Relaxed structures from a DFT study of Ag on Ge's site at the 30° Shockley partial in Ge (Fd-3m)

They can include metastable forms and reference structures, such as a clean host or a free molecule. Learned potentials proposed many of the starting structures, and made any amorphous part.

The defect in the perfect supercell (AgGe575, charge -1), relaxed in r2SCAN:
576
Lattice="20.8635 -19.6703 0 20.8635 19.6703 0 0 0 16.0607" pbc="T T T"
Ge 20.867 -17.21 0.001
Ge 23.183 -16.393 0.001
Ge 16.23 -13.928 0.002
Ge 23.181 -13.934 0.002
Ge 18.549 -13.109 0.001
Ge 25.498 -13.119 0.001
Ge 11.591 -10.654 0
Ge 18.548 -10.651 0.001
Ge 25.497 -10.659 0.004
Ge 13.909 -9.834 0
Ge 20.866 -9.833 0
Ge 27.813 -9.844 -0.001
Ge 13.911 -7.375 -0.001
Ge 20.869 -7.375 -0.001
Ge 27.832 -7.384 0.006
Ge 9.272 -6.557 -0.001
Ge 16.229 -6.555 0
Ge 23.189 -6.557 -0.001
Ge 9.275 -4.099 -0.001
Ge 16.232 -4.097 -0.001
Ge 23.194 -4.098 -0.001
Ge 4.635 -3.281 0
Ge 11.593 -3.278 -0.001
Ge 18.55 -3.277 -0.001
Ge 4.636 -0.823 0
Ge 11.594 -0.82 -0.001
Ge 18.549 -0.818 -0.002
Ge 25.511 -0.825 -0.001
Ge 32.468 -0.827 0.007
Ge 39.415 -0.814 0.001
Ge 0.004 0.002 0.002
Ge 6.955 -0.004 0.001
Ge 13.912 0.002 -0.001
Ge 20.868 0.002 -0.001
Ge 34.782 0.01 0
Ge 6.954 2.453 0
Ge 20.864 2.461 -0.002
Ge 27.824 2.452 0
Ge 34.777 2.466 0.004
Ge 9.273 3.273 0.002
Ge 23.184 3.279 -0.001
Ge 30.141 3.276 -0.001
Ge 37.096 3.286 0.001
Ge 9.27 5.729 0
Ge 23.179 5.738 -0.001
Ge 30.138 5.736 -0.001
Ge 11.588 6.554 0.004
Ge 25.498 6.556 -0.001
Ge 32.455 6.558 0
Ge 25.496 9.015 -0.001
Ge 27.815 9.835 -0.001
Ge 13.881 9.899 0.004
Ge 27.817 12.294 -0.001
Ge 16.161 13.119 0.007
Ge 23.18 15.571 -0.001
Ge 18.548 16.396 0.005
Ge 13.817 12.363 0.066
Ge 19.706 -16.39 2.008
Ge 19.705 -13.932 2.009
Ge 26.66 -13.936 2.008
Ge 15.069 -13.109 2.009
Ge 22.022 -13.113 2.009
Ge 15.069 -10.652 2.008
Ge 22.021 -10.655 2.009
Ge 28.979 -10.657 2.007
Ge 10.43 -9.834 2.007
Ge 17.387 -9.832 2.008
Ge 24.338 -9.837 2.009
Ge 10.433 -7.376 2.006
Ge 17.389 -7.374 2.007
Ge 24.34 -7.378 2.009
Ge 31.296 -7.373 2.012
Ge 12.751 -6.556 2.007
Ge 19.708 -6.555 2.007
Ge 26.659 -6.564 2.006
Ge 5.796 -4.1 2.007
Ge 12.754 -4.098 2.007
Ge 19.711 -4.097 2.006
Ge 26.68 -4.105 2.002
Ge 33.612 -4.097 2.013
Ge 8.114 -3.281 2.007
Ge 15.072 -3.277 2.007
Ge 22.031 -3.278 2.006
Ge 29.01 -3.299 1.986
Ge 35.932 -3.277 2.005
Ge 1.164 -0.819 2.009
Ge 8.116 -0.823 2.008
Ge 15.072 -0.819 2.006
Ge 22.029 -0.819 2.006
Ge 28.992 -0.835 2.002
Ge 35.935 -0.818 2.008
Ge 3.48 -0.001 2.009
Ge 10.434 -0.003 2.008
Ge 17.39 0.004 2.005
Ge 24.349 -0.002 2.005
Ge 31.304 0.004 2.007
Ge 38.252 0.003 2.008
Ge 3.48 2.458 2.008
Ge 10.433 2.454 2.008
Ge 17.386 2.463 2.003
Ge 24.344 2.457 2.006
Ge 31.298 2.463 2.009
Ge 38.252 2.461 2.009
Ge 5.797 3.276 2.008
Ge 12.751 3.275 2.009
Ge 19.704 3.283 2.006
Ge 26.663 3.275 2.006
Ge 33.616 3.284 2.01
Ge 12.749 5.732 2.008
Ge 19.699 5.742 2.004
Ge 26.659 5.735 2.007
Ge 33.614 5.742 2.009
Ge 8.113 6.555 2.007
Ge 15.063 6.562 2.007
Ge 22.019 6.559 2.006
Ge 28.977 6.557 2.006
Ge 15.048 9.024 1.997
Ge 22.015 9.018 2.004
Ge 28.976 9.015 2.006
Ge 10.432 9.837 2.004
Ge 17.367 9.849 2.003
Ge 24.335 9.835 2.007
Ge 17.374 12.31 1.999
Ge 24.336 12.294 2.004
Ge 19.698 13.117 2.009
Ge 26.655 13.112 2.006
Ge 19.71 15.575 2.009
Ge 22.026 16.392 2.01
Ge 33.616 -6.557 2.087
Ge 20.865 -17.212 4.016
Ge 23.183 -16.392 4.016
Ge 16.227 -13.931 4.016
Ge 23.183 -13.934 4.016
Ge 18.545 -13.112 4.016
Ge 25.5 -13.114 4.015
Ge 11.59 -10.652 4.016
Ge 18.545 -10.653 4.016
Ge 25.5 -10.655 4.016
Ge 13.908 -9.833 4.015
Ge 20.862 -9.834 4.016
Ge 27.818 -9.836 4.014
Ge 13.91 -7.375 4.015
Ge 20.863 -7.375 4.016
Ge 27.814 -7.377 4.017
Ge 9.273 -6.558 4.014
Ge 16.229 -6.555 4.015
Ge 23.181 -6.556 4.016
Ge 30.132 -6.562 4.015
Ge 9.275 -4.1 4.014
Ge 16.232 -4.097 4.014
Ge 23.192 -4.098 4.013
Ge 30.145 -4.102 4.015
Ge 37.09 -4.094 4.014
Ge 4.639 -3.279 4.016
Ge 11.594 -3.28 4.015
Ge 18.551 -3.277 4.014
Ge 25.515 -3.282 4.01
Ge 32.459 -3.27 4.016
Ge 4.64 -0.821 4.016
Ge 11.595 -0.822 4.015
Ge 18.55 -0.818 4.013
Ge 25.508 -0.823 4.013
Ge 32.455 -0.814 4.018
Ge 39.411 -0.819 4.015
Ge 0.001 0 4.016
Ge 6.957 -0.001 4.016
Ge 13.913 -0.001 4.015
Ge 20.869 0.001 4.014
Ge 27.829 -0.009 4.01
Ge 34.775 0.003 4.015
Ge 6.957 2.457 4.015
Ge 13.912 2.456 4.015
Ge 20.865 2.461 4.014
Ge 27.823 2.452 4.013
Ge 34.774 2.461 4.016
Ge 9.275 3.278 4.015
Ge 16.23 3.278 4.014
Ge 23.184 3.278 4.014
Ge 30.137 3.282 4.015
Ge 37.091 3.281 4.016
Ge 9.274 5.736 4.015
Ge 16.226 5.736 4.013
Ge 23.18 5.737 4.014
Ge 30.135 5.74 4.016
Ge 11.592 6.558 4.014
Ge 18.541 6.563 4.013
Ge 25.499 6.555 4.015
Ge 32.453 6.56 4.016
Ge 11.588 9.017 4.013
Ge 18.534 9.023 4.009
Ge 25.496 9.014 4.014
Ge 13.906 9.837 4.017
Ge 20.856 9.838 4.013
Ge 27.815 9.835 4.015
Ge 20.865 12.296 4.014
Ge 27.818 12.293 4.013
Ge 16.226 13.117 4.018
Ge 23.183 13.113 4.015
Ge 23.185 15.572 4.016
Ge 18.546 16.392 4.015
Ge 13.911 12.293 4.056
Ge 19.705 -16.391 6.023
Ge 19.705 -13.933 6.023
Ge 26.661 -13.934 6.022
Ge 15.067 -13.111 6.023
Ge 22.022 -13.113 6.023
Ge 15.067 -10.653 6.023
Ge 22.023 -10.655 6.023
Ge 28.977 -10.654 6.022
Ge 10.43 -9.834 6.023
Ge 17.385 -9.833 6.023
Ge 24.34 -9.836 6.023
Ge 10.431 -7.376 6.023
Ge 17.387 -7.375 6.023
Ge 24.339 -7.377 6.023
Ge 31.291 -7.376 6.023
Ge 12.75 -6.557 6.023
Ge 19.704 -6.554 6.023
Ge 26.656 -6.559 6.023
Ge 33.608 -6.552 6.022
Ge 5.799 -4.1 6.022
Ge 12.753 -4.099 6.022
Ge 19.712 -4.096 6.022
Ge 26.666 -4.1 6.023
Ge 33.613 -4.093 6.024
Ge 8.117 -3.28 6.022
Ge 15.072 -3.279 6.022
Ge 22.034 -3.278 6.023
Ge 28.986 -3.283 6.024
Ge 35.933 -3.277 6.023
Ge 1.162 -0.82 6.023
Ge 8.118 -0.821 6.022
Ge 15.073 -0.821 6.022
Ge 22.029 -0.819 6.023
Ge 28.983 -0.824 6.024
Ge 35.932 -0.818 6.023
Ge 3.479 0 6.023
Ge 10.435 -0.001 6.022
Ge 17.392 -0.001 6.022
Ge 24.349 -0.003 6.023
Ge 31.297 0.006 6.024
Ge 38.25 0 6.023
Ge 3.48 2.458 6.023
Ge 10.435 2.457 6.022
Ge 17.389 2.457 6.021
Ge 24.344 2.456 6.023
Ge 31.295 2.463 6.024
Ge 38.251 2.459 6.023
Ge 5.797 3.278 6.022
Ge 12.752 3.278 6.022
Ge 19.706 3.282 6.022
Ge 26.664 3.272 6.024
Ge 33.614 3.281 6.023
Ge 12.749 5.736 6.022
Ge 19.701 5.742 6.022
Ge 26.659 5.733 6.023
Ge 33.613 5.739 6.023
Ge 8.115 6.557 6.022
Ge 15.069 6.553 6.021
Ge 22.021 6.558 6.022
Ge 28.975 6.558 6.023
Ge 15.065 9.009 6.021
Ge 22.017 9.016 6.022
Ge 28.975 9.017 6.023
Ge 10.432 9.835 6.022
Ge 17.38 9.84 6.021
Ge 24.337 9.834 6.023
Ge 17.392 12.3 6.022
Ge 24.344 12.293 6.022
Ge 19.708 13.115 6.022
Ge 26.661 13.112 6.022
Ge 19.706 15.574 6.023
Ge 22.024 16.392 6.023
Ge 20.865 -17.212 8.03
Ge 23.183 -16.392 8.03
Ge 16.227 -13.931 8.03
Ge 23.183 -13.934 8.03
Ge 18.545 -13.112 8.03
Ge 25.5 -13.114 8.03
Ge 11.59 -10.652 8.03
Ge 18.545 -10.653 8.03
Ge 25.5 -10.656 8.03
Ge 13.908 -9.832 8.031
Ge 20.862 -9.834 8.03
Ge 27.818 -9.836 8.031
Ge 13.91 -7.375 8.031
Ge 20.863 -7.375 8.03
Ge 27.815 -7.377 8.029
Ge 9.273 -6.558 8.031
Ge 16.228 -6.555 8.031
Ge 23.181 -6.557 8.031
Ge 30.133 -6.563 8.032
Ge 9.275 -4.1 8.03
Ge 16.233 -4.097 8.03
Ge 23.193 -4.098 8.033
Ge 30.145 -4.103 8.033
Ge 37.089 -4.095 8.032
Ge 4.639 -3.279 8.029
Ge 11.594 -3.28 8.03
Ge 18.552 -3.277 8.031
Ge 25.515 -3.283 8.037
Ge 32.46 -3.272 8.033
Ge 4.64 -0.821 8.029
Ge 11.594 -0.822 8.029
Ge 18.55 -0.818 8.031
Ge 25.509 -0.824 8.033
Ge 32.455 -0.815 8.03
Ge 39.41 -0.82 8.03
Ge 0.001 0 8.03
Ge 6.957 -0.001 8.029
Ge 13.913 -0.002 8.029
Ge 20.869 0.001 8.031
Ge 27.829 -0.01 8.037
Ge 34.775 0.002 8.032
Ge 6.958 2.457 8.03
Ge 13.912 2.456 8.029
Ge 20.865 2.461 8.031
Ge 27.823 2.452 8.034
Ge 34.774 2.461 8.03
Ge 9.275 3.278 8.029
Ge 16.23 3.276 8.029
Ge 23.184 3.278 8.031
Ge 30.137 3.281 8.032
Ge 37.091 3.281 8.03
Ge 9.274 5.736 8.03
Ge 16.226 5.734 8.029
Ge 23.18 5.737 8.032
Ge 30.135 5.739 8.031
Ge 11.592 6.558 8.03
Ge 18.541 6.562 8.03
Ge 25.499 6.554 8.031
Ge 32.453 6.56 8.03
Ge 11.588 9.017 8.031
Ge 18.535 9.022 8.033
Ge 25.496 9.014 8.031
Ge 13.907 9.836 8.025
Ge 20.857 9.837 8.03
Ge 27.815 9.834 8.032
Ge 13.911 12.293 7.987
Ge 20.866 12.296 8.029
Ge 27.817 12.293 8.032
Ge 16.226 13.116 8.025
Ge 23.184 13.113 8.029
Ge 23.186 15.572 8.029
Ge 18.546 16.392 8.03
Ge 19.706 -16.39 10.037
Ge 19.705 -13.932 10.037
Ge 26.66 -13.936 10.037
Ge 15.069 -13.109 10.037
Ge 22.022 -13.114 10.037
Ge 15.069 -10.652 10.038
Ge 22.021 -10.655 10.036
Ge 28.979 -10.657 10.038
Ge 10.43 -9.835 10.039
Ge 17.387 -9.832 10.038
Ge 24.338 -9.837 10.036
Ge 10.432 -7.376 10.039
Ge 17.389 -7.374 10.038
Ge 24.341 -7.379 10.038
Ge 31.298 -7.373 10.035
Ge 12.751 -6.556 10.039
Ge 19.708 -6.555 10.04
Ge 26.661 -6.564 10.041
Ge 33.62 -6.561 9.959
Ge 5.796 -4.1 10.038
Ge 12.753 -4.098 10.038
Ge 19.712 -4.097 10.039
Ge 26.681 -4.105 10.045
Ge 33.613 -4.101 10.036
Ge 8.114 -3.281 10.037
Ge 15.072 -3.277 10.038
Ge 22.031 -3.278 10.04
Ge 35.931 -3.278 10.041
Ge 1.164 -0.819 10.036
Ge 8.116 -0.823 10.037
Ge 15.072 -0.819 10.038
Ge 22.029 -0.819 10.039
Ge 28.993 -0.835 10.045
Ge 35.935 -0.819 10.038
Ge 3.48 -0.001 10.036
Ge 10.434 -0.003 10.036
Ge 17.389 0.003 10.039
Ge 24.349 -0.003 10.041
Ge 31.305 0.002 10.043
Ge 38.251 0.003 10.038
Ge 3.48 2.457 10.037
Ge 10.433 2.454 10.036
Ge 17.386 2.462 10.04
Ge 24.344 2.457 10.04
Ge 31.299 2.461 10.039
Ge 38.252 2.461 10.037
Ge 5.797 3.276 10.037
Ge 12.751 3.275 10.035
Ge 19.704 3.282 10.039
Ge 26.663 3.275 10.04
Ge 33.616 3.284 10.037
Ge 12.749 5.732 10.036
Ge 19.699 5.742 10.04
Ge 26.659 5.734 10.04
Ge 33.614 5.742 10.037
Ge 8.113 6.555 10.037
Ge 15.064 6.56 10.033
Ge 22.018 6.559 10.039
Ge 28.977 6.556 10.04
Ge 15.05 9.019 10.042
Ge 22.015 9.018 10.04
Ge 28.975 9.015 10.039
Ge 10.432 9.836 10.04
Ge 17.367 9.848 10.039
Ge 24.335 9.834 10.039
Ge 17.377 12.309 10.042
Ge 24.336 12.293 10.041
Ge 19.7 13.116 10.033
Ge 26.655 13.112 10.04
Ge 19.71 15.575 10.036
Ge 22.026 16.392 10.035
Ge 29.01 -3.3 10.061
Ge 20.867 -17.21 12.044
Ge 23.183 -16.394 12.044
Ge 16.23 -13.927 12.044
Ge 23.181 -13.935 12.044
Ge 18.549 -13.109 12.045
Ge 25.498 -13.119 12.044
Ge 11.591 -10.654 12.046
Ge 18.548 -10.651 12.045
Ge 25.497 -10.66 12.042
Ge 13.909 -9.834 12.046
Ge 20.866 -9.833 12.046
Ge 27.813 -9.845 12.046
Ge 13.911 -7.375 12.046
Ge 20.869 -7.375 12.046
Ge 27.834 -7.385 12.043
Ge 9.272 -6.557 12.046
Ge 16.229 -6.555 12.046
Ge 23.189 -6.557 12.048
Ge 9.275 -4.099 12.045
Ge 16.232 -4.097 12.046
Ge 23.194 -4.098 12.046
Ge 4.635 -3.281 12.045
Ge 11.593 -3.278 12.045
Ge 18.55 -3.277 12.046
Ge 25.515 -3.284 12.049
Ge 4.637 -0.823 12.045
Ge 11.593 -0.82 12.045
Ge 18.55 -0.818 12.046
Ge 25.511 -0.825 12.047
Ge 32.47 -0.831 12.044
Ge 39.415 -0.815 12.044
Ge 0.004 0.001 12.043
Ge 6.955 -0.004 12.044
Ge 13.911 0.002 12.045
Ge 20.868 0.002 12.046
Ge 27.831 -0.008 12.05
Ge 34.782 0.01 12.046
Ge 6.954 2.453 12.045
Ge 13.909 2.46 12.046
Ge 20.864 2.461 12.046
Ge 27.824 2.452 12.047
Ge 34.777 2.467 12.043
Ge 9.273 3.273 12.043
Ge 16.225 3.289 12.047
Ge 23.183 3.279 12.046
Ge 30.141 3.276 12.048
Ge 37.096 3.286 12.045
Ge 9.27 5.729 12.044
Ge 23.179 5.738 12.046
Ge 30.138 5.735 12.047
Ge 16.216 5.75 12.049
Ge 11.588 6.555 12.039
Ge 18.536 6.568 12.046
Ge 25.498 6.556 12.046
Ge 32.455 6.558 12.046
Ge 11.585 9.01 12.05
Ge 18.527 9.028 12.048
Ge 25.496 9.015 12.046
Ge 20.849 9.84 12.046
Ge 27.815 9.835 12.046
Ge 13.884 9.896 12.031
Ge 20.846 12.3 12.05
Ge 27.817 12.294 12.046
Ge 13.819 12.357 11.981
Ge 16.16 13.116 12.031
Ge 23.17 13.112 12.048
Ge 23.18 15.571 12.046
Ge 18.547 16.395 12.04
Ge 30.172 -6.601 12.085
Ge 30.188 -4.133 12.068
Ge 37.095 -4.091 12.05
Ge 32.511 -3.298 12.087
Ge 15.03 9.062 14.049
Ge 17.328 12.313 14.05
Ge 19.722 -16.37 14.053
Ge 26.637 -13.967 14.053
Ge 19.716 -13.918 14.053
Ge 15.07 -13.111 14.053
Ge 22.031 -13.105 14.053
Ge 15.069 -10.653 14.053
Ge 28.927 -10.723 14.053
Ge 22.029 -10.649 14.053
Ge 10.431 -9.834 14.053
Ge 17.388 -9.833 14.053
Ge 24.347 -9.833 14.053
Ge 31.329 -7.516 14.057
Ge 10.432 -7.376 14.053
Ge 17.39 -7.375 14.053
Ge 24.355 -7.376 14.053
Ge 12.751 -6.556 14.053
Ge 19.708 -6.556 14.053
Ge 26.679 -6.565 14.054
Ag 33.585 -6.538 14.051
Ge 5.796 -4.099 14.053
Ge 12.753 -4.098 14.053
Ge 19.712 -4.097 14.053
Ge 26.682 -4.106 14.054
Ge 33.76 -4.084 14.061
Ge 8.114 -3.279 14.053
Ge 15.071 -3.277 14.053
Ge 22.031 -3.279 14.053
Ge 29.006 -3.295 14.055
Ge 35.992 -3.18 14.053
Ge 1.155 -0.827 14.053
Ge 8.115 -0.821 14.053
Ge 15.071 -0.819 14.052
Ge 22.029 -0.82 14.053
Ge 28.995 -0.834 14.054
Ge 35.98 -0.748 14.053
Ge 3.471 -0.012 14.053
Ge 10.433 0 14.053
Ge 17.389 0.004 14.053
Ge 24.349 -0.003 14.053
Ge 31.313 -0.011 14.055
Ge 38.287 0.046 14.053
Ge 3.468 2.443 14.053
Ge 10.433 2.458 14.053
Ge 17.385 2.463 14.052
Ge 24.345 2.457 14.053
Ge 31.303 2.451 14.054
Ge 38.273 2.492 14.053
Ge 5.782 3.254 14.053
Ge 12.75 3.283 14.052
Ge 19.703 3.284 14.053
Ge 26.664 3.275 14.054
Ge 33.618 3.28 14.054
Ge 12.745 5.742 14.052
Ge 19.697 5.744 14.052
Ge 26.659 5.734 14.053
Ge 33.615 5.738 14.054
Ge 8.083 6.507 14.053
Ge 15.052 6.592 14.052
Ge 22.017 6.56 14.053
Ge 28.977 6.556 14.053
Ge 22.013 9.02 14.053
Ge 28.976 9.015 14.053
Ge 10.358 9.749 14.052
Ge 24.333 9.835 14.053
Ge 17.358 9.854 14.052
Ge 24.335 12.294 14.053
Ge 19.663 13.114 14.052
Ge 26.655 13.113 14.053
Ge 19.697 15.573 14.052
Ge 22.016 16.386 14.053
Ge 30.167 -6.6 16.024
Ge 30.188 -4.132 16.041
Ge 32.508 -3.291 16.026
Ge 37.096 -4.088 16.056
Ge 25.515 -3.284 16.058
Ge 27.831 -0.008 16.058
Ge 13.909 2.461 16.059
Ge 16.224 3.289 16.057
Ge 16.216 5.751 16.054
Ge 18.536 6.568 16.059
Ge 11.583 9.01 16.054
Ge 18.527 9.028 16.055
Ge 20.849 9.84 16.059
Ge 20.846 12.3 16.054
Ge 23.17 13.113 16.058
